DFT results

Q: What does r²SCAN give for one extra Rh atom in TiC (titanium carbide) [Fm-3m] (having taken the site of one C, which it pushed off)?
A: The Bader charge of Rh is -0.60 e, the magnetic moment of Rh is 0 μB, the relaxation volume is 20.1 Å³, the shortest Rh-C distance is 2.04 Å and the shortest Rh-Ti distance is 2.28 Å.

Q: What does r²SCAN give for an extra Rh atom in amorphous LaAlO3 (charge 0, mean over cells) (remark: a learned potential made the glass)?
A: The Bader charge of Rh (at the transition state of migration) is 0.03 e, the net spin moment (at the transition state of migration) is 1 μB, the distance from Rh to its nearest atom (at the transition state of migration) is 2.12 Å and the strain energy of the glass (at the transition state of migration) is 1.12 eV.

Task: estimate the r²SCAN result for Rh interstitial in a-Zn<sub>2</sub>SiO<sub>4</sub> (charge +2, mean over cells' lowest sites) (remark: a learned potential made the glass).
Answer: Bader charge of Rh 1.04 e and net spin moment 1 μB